Calculated properties

According to harmonic transition-state theory on r2SCAN+rVV10//rev-vdW-DF2, the reaction Mo(CH2CHCH2)Cp(CO)2* → Mo(cyclo[CCHCHCHCH])(CH2CHCH2)(CO)2* + H* on Mo(110) precovered with 9.1 NH per nm² (periodic surface cell of 1.75 square nanometres) (remark: the same calculation in rev-vdW-DF2 missed its lab check on clean surfaces' barriers; the layer has a lower arrangement that the search missed; the barrier may be too high, as the path starts above the reactants' lowest state; the layer rearranges into a higher form than its reference, and a lower one may exist; may be too fast, as any rise to the separated fragments isn't counted) has a log10(k1/s⁻¹), forward step, T = 200 °C of -12.9, a log10(k1/s⁻¹), forward step, T = 300 °C of -8.3, a log10(k1/s⁻¹), forward step, T = 400 °C of -5.1 and a log10 of the reactive sticking coefficient at 300 °C, neglecting site blocking by the layer of 0.0.

At the LC-ωPBE-D3(BJ)/SMD//B3LYP-D4 level, the aqueous-phase reaction between HF and SiF3(Ge(GeH3)3) producing SiF4 and GeH(GeH3)3 (1 M undissociated species in pure water, implicit solvent only) (remark: checked against only a few measurements; the continuum hydrates HF too weakly) shows a change in Gibbs energy on reaction at 25 °C of -87.4 kJ mol⁻¹.

According to optB88-vdW on rev-vdW-DF2 geometries, an ordered monolayer of the sulfonic acid C12H26O3S (R-SO3H → RSO3* + ½ H2, R = dodecyl) on (111) face of bare iridium (molecular coverage 5.24 nm⁻², 1 per periodic cell) (remark: not checked against measurements; noisy by about 0.05 eV) has a work function of the bare surface of 5.77 eV.

At the PBEsol on HSE06 geometries level, the (Mg_{Hf}–S_{O}) defect complex in baddeleyite-type hafnium oxide (charge +1, spin 1/2, on the O site with 3 Hf at a mean 2.08 Å, about C1 symmetry, nucleus: Hf with 7 O at 2.02 to 2.25 Å and 1 S at 3.15 Å, 3.15 Å from the atom with the most spin) (remark: this charge is never the stable one) shows an atomic spin population (Voronoi partitioning) of 0.004 electrons.

At the hybrid DFT (HSE06) level, Ga on As's site next to Ga on As's site in zinc-blende GaAs in F-43m (charge +1, spin 1/2, about Cs symmetry, nucleus: Ga with 5 Ga at 2.38 to 2.91 Å, part of the defect, 2.91 Å from the atom with the most spin) (remark: the ground state is unsure) shows an atomic spin population (Voronoi partitioning) of -0.012 electrons and a p contribution to the site's PAW-sphere spin magnetisation of -0.012 electrons.

According to r2SCAN + T-matrix and Boltzmann transport, a Zr_{In} center in indium gallium zinc oxide (ZnInGaO4) in R3m, #160 (ordered host, 1×10²⁰ defects per cm³ in charge state +1, excluding free-carrier scattering) (remark: this method missed its lab check on dopants that give free carriers; the defect's scattering is probably a little low; the change in the bonds probably reaches beyond the atoms calculated; the real, disordered material conducts heat much less well) has a mean phonon-defect scattering rate τ⁻¹ at a frequency of 0.5 THz of 0.0039 ns⁻¹, a mean phonon-defect scattering rate τ⁻¹ at a frequency of 1 THz of 0.063 ns⁻¹ and a mean phonon-defect scattering rate τ⁻¹ at a frequency of 1.5 THz of 0.34 ns⁻¹.

According to LAK on r2SCAN geometries, an O atom (neighbours Ga at 1.90 Å (which has 4 O), In at 2.05 Å (5 O), In at 2.16 Å (5 O); 2.36 Å from the defect) at interstitial H (charge -1; as H on metal; nearest metals Ga at 1.7 Å, In at 1.9 Å, Ga at 2.9 Å, Ga at 3.0 Å and In at 3.5 Å) in amorphous In-Ga mixed oxide with a molar In-to-Ga ratio of 1:1 (remark: such values missed their lab check; a learned potential made the glass; usually not the lowest form at this charge) has a ¹⁷O QCC (C_Q) of 4.17 MHz and an electric field gradient asymmetry parameter of 0.23.

At the DFT (r2SCAN) level, diffusion of the pair of substitutional S and a vacancy on Si sites along the (211) twin boundary in C11b MoSi2 (remark: not checked against measurements) shows a defect segregation energy with respect to bulk MoSi2 (negative = bound) of -1.46 eV.